Calculated properties

Ba4Mg3Zn2 (space group C2/m) was studied in DFT-r2SCAN, where its resistivity times mean free path along worst axis equals 84.5 ×10⁻¹⁶ Ω m² and its spin polarisation of current equals -4 %. InSr2Zn7 (space group P-4m2) was studied in DFT-r2SCAN, where its nearest neighbours (Zn–Zn) equals 2.55 Å, its nearest neighbours (Zn–In) equals 2.70 Å and its nearest neighbours (Sr–Zn) equals 3.33 Å. As3SiTi2 (space group P-4m2) was studied in DFT-r2SCAN, where its bulk modulus equals 127 GPa. Au6La2Sr (space group P6/mmm) was studied in DFT-r2SCAN, where its formation energy equals -0.84 eV/atom.